Computed values

| crystal | space group | case | functional | mean lattice thermal conductivity with one isotope of each element at 300 K by the Boltzmann equation in r2SCAN [W/(m K)] | share of the heat-carrying phonons' scattering that is by four-phonon collisions at 300 K by the Boltzmann equation in r2SCAN [%] | free path beyond which half of the heat is carried at 300 K by the Boltzmann equation in r2SCAN [nm] |
|---|---|---|---|---|---|---|
| Tl2In4Ga4Te19 | P-4, tetragonal | temperature: 300 | r²SCAN | 0.43 | 20.0 | 17.9 |